Calculated properties

Crystal  Space group  System  Theory  Remark  CBM depth below vacuum [eV]
FeSeS  P2<sub>1</sub>/c, monoclinic  (010)-oriented surface, d<sub>slab</sub> = 8.3 Å  r²SCAN+rVV10  -  4.95
MgAg2SiS4  I-42m  (100) surface, 8.2 Å film  GGA-PBEsol  -  4.90
LiAg<sub>3</sub>Cl<sub>4</sub>  I-42m, tetragonal  (100)-oriented surface, d<sub>slab</sub> = 11.6 Å  GGA-PBEsol  -  5.18
SrRuOsO6  P312  (11-20) surface, 7.9 Å film  r²SCAN  doubtful  5.03
Sr<sub>2</sub>AsI  -  (11-20)-oriented slab, around 9 Å in thickness, indices relative to the ordered structure's axes, outermost As exchanged for P  HSE  -  1.93
SrAuBi  P6<sub>3</sub>mc, hexagonal  (11-20)-oriented surface, d<sub>slab</sub> = 7.2 Å  HSEsol+SOC  doubtful: the k-points may have missed a band edge, or a crossing of bands  3.54
Cs<sub>4</sub>ZnAs<sub>2</sub>  R-3m, rhombohedral  (11-20)-oriented surface, d<sub>slab</sub> = 15.4 Å  HSE  -  1.72
Na2PdSe2  Cmc21  (100) surface, 7.4 Å film  DFT-LDA  -  3.63
distrontium silicate (Sr<sub>2</sub>SiO<sub>4</sub>)  Fddd, orthorhombic  (010)-oriented surface, d<sub>slab</sub> = 12.7 Å  HISS  -  1.88
PoHgSe2  C2/m  sheet, 1 layer  MGGAC  -  3.67
Cs<sub>3</sub>Cl<sub>2</sub>Br  P-3m1, trigonal  (11-20)-oriented surface, d<sub>slab</sub> = 9.9 Å  HSE06@PBE  -  1.12
SnZnO<sub>2</sub>  P-1, triclinic  (001)-oriented surface, d<sub>slab</sub> = 22.2 Å  GGA-PBEsol  -  3.77
ordered Ga<sub>2</sub>Se<sub>1.5</sub>Te<sub>1.5</sub>  Cm, monoclinic  (010)-oriented surface, d<sub>slab</sub> = 8.1 Å  rMS-RPBEl  -  3.70
Cd2SeTe  Pmc21  (110) surface, 11.5 Å film  GGA-PBEsol  -  4.28
Rb<sub>2</sub>CuTaS<sub>4</sub>  Fddd, orthorhombic  (100)-oriented surface, d<sub>slab</sub> = 5.5 Å  HSE  -  3.20
LiAgSO<sub>4</sub>  I-4, tetragonal  (100)-oriented surface, d<sub>slab</sub> = 12.7 Å  r²SCAN  -  3.65